transition-state theory on RPBE//r2SCAN+rVV10 gives the etch step (*Si)(*SiH)2Si(NH2) + H2O(g) → (*Si)(*SiH)Si(NH2)(OH) + *SiH2 (H2O breaking the Si-Si chain bond) on Si(110) surface with each topmost Si atom bonded to one H atom (simulation cell of 1.25 nm²) (remark: r2SCAN+rVV10 missed its lab check on barriers) a base-10 logarithm of the reaction rate in s⁻¹ per unoccupied site, starting from the gaseous reactant at 1 Torr and 25 °C of -36.1, a base-10 logarithm of the reaction rate in s⁻¹ per unoccupied site, starting from the gaseous reactant at 1 Torr and 250 °C of -19.9 and a base-10 logarithm of the reaction rate in s⁻¹ per unoccupied site, starting from the gaseous reactant at 1 Torr and 600 °C of -11.1.

transition-state theory on RPBE//r2SCAN+rVV10 gives the reaction GeH3SiH3(g) + H* → SiH3* + GeH4(g) (exchange with a surface group; the molecule's Si atom gives one of its own H atoms to the leaving group, and takes the surface's) at a surface Ge atom next to Si on (001)-oriented silicon with a chemisorbed hydrogen adlayer (2×1 reconstruction) (in-plane supercell area of 2.36 nm²) (remark: not checked against measurements) a base-10 logarithm of the forward reaction rate (s⁻¹ per vacant site) for the gaseous reactant at 1 Torr and 400 °C of -12.5, a base-10 logarithm of the forward reaction rate (s⁻¹ per vacant site) for the gaseous reactant at 1 Torr and 600 °C of -9.0, a base-10 logarithm of the forward reaction rate (s⁻¹ per vacant site) for the gaseous reactant at 1 Torr and 800 °C of -6.7 and a base-10 logarithm of the forward reaction rate (s⁻¹ per vacant site) for the gaseous reactant at 1 Torr and 1000 °C of -5.1.